Computed values

compound & symmetry & system & method & remark & result \\
\hline
triclinic BiTe2Br4 & #2 & antimony atom occupying a tellurium lattice site (Sb_Te) (site 2 of 2), sublattice concentration 1/8 & r2SCAN+rVV10 & - & total magnetic moment per cell 1 μ_B; largest single-site spin moment (m_max) 0.303 μ_B \\
tetragonal La2Pt4Ga3Al intermetallic & #115 & barium atom occupying a lanthanum lattice site (Ba_La), sublattice concentration 1/8 & HSE06 hybrid DFT & - & N(E) within ~0.4 eV of EF 0.577 states/eV per atom \\
tetragonal Hf2MnRh intermetallic & #123 & - & r2SCAN meta-GGA & - & average volume per atom 16.2 A^3/atom \\
tetragonal BaPdCuGa2 intermetallic & #129 & (110) face, slab thickness = 6.5 Å & r2SCAN meta-GGA & - & γ_surf 0.81 J m-2 \\
cubic copper bismuth oxide (Cu7BiO12) & #204 & neutral antisite bismuth on the copper sublattice (Bi_Cu) (4-fold site), 40-site supercell, all Δμ = 0 relative to the elemental phases & r2SCAN+SOC & doubtful: it includes the strain energy of another functional's geometry & formation enthalpy -0.09 eV \\
rhombohedral ZnIn4P4S & #160 & - & SCAN+rVV10 & doubtful: it includes the strain energy of another functional's geometry & E_f -0.41 eV per atom \\
cubic iron cobalt germanide (Fe2CoGe) & #216 & (110) face, slab thickness = 8.0 Å & r2SCAN+rVV10 & - & γ_surf 2.18 J m-2 \\
La2FeIr4Ge3 & P-4m2 & neutral Ir-on-La antisite, 30-atom cell, from the pure elements & r2SCAN meta-GGA & not the ground state & formation enthalpy 5.47 eV \\
CaRh6As4 & P-6m2 & Ge substituting for As (9-fold site), 1 in 12 & GGA-PBEsol & - & substitutional energy -0.35 eV \\
triclinic SrAu11Cu intermetallic & #2 & neutral gold vacancy (V_Au) (next to 10 Au), simulation box of 26 atoms & r2SCAN meta-GGA & - & N(E) within ~0.4 eV of EF 0.255 states/eV per atom \\
orthorhombic Nb5VMoMn intermetallic & #38 & - & BEEF-vdW & - & computed bandgap energy 0.00 eV \\
orthorhombic RbInPo (001) surface & #63 & slab thickness = 8.3 Å & r2SCAN meta-GGA & - & VBM depth below vacuum 3.63 eV \\